Calculated properties

| Formula | Space group | Theory | Result |
|---|---|---|---|
| BaGa₂Ge₂O₈ | C2/c | r²SCAN shifted to the HSE06 gap | long-wavelength refractive index 1.66; ε_inf 2.77; refractive index n (λ = 589 nm) 1.68; birefringence in the long-wavelength limit 0.030; Δn at 589 nm 0.031; Vd 49 |
| BaU₂N₄ | Fd3̄m | DFT-r2SCAN | spontaneous magnetization 0.18 T |
| SrGaO₂Cl | C2/m | r²SCAN with spin–orbit coupling | spin splitting of the valence band 0.00 meV; VB spin-splitting coefficient α 0.00 eV Å; conduction band spin-splitting energy 0.00 meV; SOC-induced spin-splitting parameter α (conduction band) 0.00 eV Å |
| Mg₂NiCu₅ | P4/mmm | DFT-r2SCAN | resistivity × MFP, worst axis 8.86 ×10⁻¹⁶ Ω m² |
| Cs₃Er₂I₉ | P6₃/mmc | r²SCAN+rVV10 | DOS effective mass md* of the conduction band 0.78 m_e; NC (300 K) 1.7e+19 per cm³; energy separation between the two lowest conduction bands 0.00 eV; hole effective mass 1.8 m_e; density of states effective mass of holes 2.0 m_e; NV (300 K) 7e+19 per cm³ |
| CaAu8Ga4 | I4/mmm | DFT-r2SCAN | absorption cross section per particle volume (C_abs/V) for a small sphere immersed in water, 400 to 700 nm 18 μm²/μm³; absorption cross section per particle volume (C_abs/V) for a small sphere immersed in water, 700 to 1350 nm 2.9 μm²/μm³ |
| BiIn₂S₄ | Imma | r²SCAN+rVV10 | reflectance at 450 nm 28 %; reflectance at 550 nm 24 %; reflectance at 633 nm 22 %; reflectance at 650 nm 21 % |
| Ni₂RhTe₄ | P1̄ | DFT-r2SCAN | ε2 at 0.5 eV excluding the intraband (Drude) term 59; ε2 at 0.75 eV excluding the intraband (Drude) term 35; ε2 at 1 eV excluding the intraband (Drude) term 28; ε2 at 1.25 eV excluding the intraband (Drude) term 24; ε2 at 1.5 eV excluding the intraband (Drude) term 23; ε2 at 2 eV excluding the intraband (Drude) term 19 |